DFT results

crystal & space group & system & functional & remark & result \\
\hline
Ga3PdIr2 & P4/mmm & +1.5% shear deformation between [100] and [001] & HSE06 & - & theoretical bandgap 0.0 eV \\
ZrPbPtS6 & P3m1 & - & HSE06 & - & theoretical lowest direct band-gap energy E_dir 1.661 eV \\
CuHgSTe & R3m & - & mTASK & - & theoretical bandgap 0.0 eV \\
TiSi2C3 & P3m1 & -1% uniaxial strain along [0001] & PBEsol & - & strain-induced change in total energy 1.419 meV per atom; uniaxial stress σ (positive in tension) -3.931 GPa \\
SnAlHf4C2 & P-6m2 & - & LDA & - & volume 16 Å^3/atom \\
Sn3ZrS7Se & P3m1 & - & PET-MAD-S 1.6+D3(BJ) (machine-learned potential) & - & elastic constant C44 9.92 GPa; Voigt-Reuss-Hill Poisson ratio ν_VRH 0.257 \\
Ag2CuTa4 & Cmmm & - & r2SCAN & without LO-TO splitting & highest-frequency Γ mode without LO–TO splitting 309 1/cm \\
SnZr6Al & P-6m2 & constrained to the MgZr6Sn lattice & MS-B86bl & - & mean density of states in a window of roughly ±0.2 eV centred on EF 0.677 states/eV per atom \\
Ti3HfC2N2 & I4/mmm & - & GFN1-xTB (tight binding) & - & lowest zone-centre optic mode frequency (negative when imaginary) 179.3 1/cm \\
Hg3La2Ca & P4/mmm & - & PBEsol & - & mean density of states in a window of roughly ±0.2 eV centred on EF 0.985 states/eV per atom \\
Ga4BP5 & I-4 & - & AM05 & - & hole effective mass (harmonic mean over directions) 0.241 m_0 \\
AgC2SeSO6F6 & P1 & - & LDA & doubtful: it includes the strain energy of another functional's geometry & E_mix (ref. AgC2S2O6F6 and AgC2Se2O6F6, both P-1) -1.222 meV per atom \\
PtK2S2 & Cmc21 & - & r2SCAN & - & cell length a 3.625 Å; b lattice parameter 11.57 Å; lattice constant c 11.87 Å; density 4.503 g/cc; mean distance to the closest neighbouring atom 2.701 Å; average nearest-neighbor distance around Pt (CN = 4) 2.374 Å \\
zinc-blende BeS & F-43m & +1% biaxial strain in the (111) plane & WC & - & strain-induced change in total energy 1.803 meV per atom; half-trace of the in-plane stress tensor (compression negative) 2.227 GPa \\
HfPd3 & Pm-3m & - & HISS & - & mean density of states in a window of roughly ±0.4 eV centred on EF 0.185 states/eV per atom \\
VCu3S2Te2 & Cmm2 & - & PET-OMAD-S (machine-learned potential) & without LO-TO splitting & highest-frequency Γ mode without LO–TO splitting 420 1/cm \\
NiCaSi & P4/nmm & - & r2SCAN & - & density 3.820 g/cc; mean distance to the closest neighbouring atom 2.542 Å; cell length a 4.080 Å; lattice constant c 6.625 Å; ⟨d⟩ from the Si site to its 4 NNs 2.331 Å \\
AlGa3N2Sb2 & R3m & - & PBEsol & - & volume 19 Å^3/atom \\
ScPdCoIn & F-43m & - & PBEsol & - & magnetic moment per atom 0.2 μB per atom \\
GaAl2P3 & I-4m2 & +2.4% uniaxial strain along [001] & MACE-MPA-0+D3(BJ) (machine-learned potential) & - & volume 20 Å^3/atom \\
zincblende aluminum arsenide & - & +1.5% strain applied along the [110] axis & CHGNet 0.3.0 (machine-learned potential) & - & strain-induced change in total energy 0.427 meV per atom; uniaxial stress σ (positive in tension) 0.507 GPa \\
Cu2RhPt & Cmmm & - & PBEsol & - & incompressibility 224 GPa \\
VSc3O6 & R3 & - & MACE-MPA-0 (machine-learned potential) & - & volume 12 Å^3/atom \\
In5As2Sb3 & Imm2 & -1.5% equibiaxial strain in (001) & PBEsol & without LO-TO splitting & highest-frequency Γ mode without LO–TO splitting 212 1/cm \\
Zn4SSeTe2 & R3m & - & PBEsol & - & heat of formation -0.5 eV/atom \\
Lu2RuP & Amm2 & on the lattice of La2RuP & r2SCAN & - & mean density of states in a window of roughly ±0.2 eV centred on EF 0.609 states/eV per atom; mean Fermi speed 3.377 10⁵ m/s; direction-averaged ωp 2.982 eV; direction-averaged ρλ 21.90 10⁻¹⁶ Ω m² \\
Al2In3N2P3 & R3m & - & r2SCAN & - & cell length a 3.791 Å; lattice constant c 46.48 Å; density 4.473 g/cc; mean distance to the closest neighbouring atom 2.215 Å \\
AgH4MoNS4 & I-4 & - & r2SCAN+D3(BJ) & - & theoretical bandgap 1.4 eV \\
HfMoN2 & P-6 & - & LDA & - & mean density of states in a window of roughly ±0.4 eV centred on EF 0.208 states/eV per atom \\
Lu2Ga & I4/mmm & - & optPBE-vdW & - & volume 24 Å^3/atom \\
Sn3Pd2 & P-3m1 & constrained to the Pd2Ga3 lattice & MACE-MPA-0 (machine-learned potential) & - & lowest zone-centre optic mode frequency (negative when imaginary) 107.3 1/cm \\
Al2CuAgS2Te2 & C2 & - & HSE06 & - & heat of formation -0.7 eV/atom \\